Simulation summary

formula & symmetry & case & method & remark & direction-averaged hole mass mh (harmonic mean) [m₀] \\
\hline
wolframite InNbO4 & - & uniaxial strain ∥ [010]: +1.5%, transverse dimensions constant & DFT (PBEsol) & doubtful & 2.001 \\
SrAgTeBr & P4/nmm & on the lattice of SrAgTeCl & PBEsol+D3(BJ) & - & 0.434 \\
C2H8CdI2N4S2 & #14 & - & rVV10 & - & 1.264 \\
CuIn2SbSe2 & #119 & - & HSE06 hybrid DFT & doubtful: the gap is so narrow that the bands may be inverted & 0.106 \\
VS2H & #160 & +3% strain applied along the [1-100] axis & r2SCAN-L & - & 1.522 \\
ordered In0.25Sc0.25Al0.5N & #156 & - & DFT-LDA & - & 0.587 \\
Al4CO4 & #36 & +1.5% strain applied along the [001] axis & r2SCAN+D4 & doubtful & 5.284 \\
ordered Ge0.3Si0.7 & #8 & - & DFT (PBEsol) & - & 0.178 \\